Simulation summary

According to MACE-MPA-0 (machine-learned potential), monoclinic Co2 Fe3 Ni5 in #10 has a shear modulus (Hill average) of 99.26 GPa, a Young's modulus (Hill average) of 255.7 GPa, a highest zone-centre vibration of the computed cell of 265.0 cm⁻¹, a Poisson's ratio (Hill average) of 0.288, a longitudinal speed of sound in a polycrystal of 6.247 km/s and a transverse speed of sound in a polycrystal of 3.410 km/s. At the r²SCAN level, trigonal C5 Si3 Ti1 W1 in #156 (remark: doubtful: the cell's symmetry or starting geometry may have kept it from a lower structure) shows a density of states within about 0.4 eV of the Fermi level of 0.290 states/eV per atom.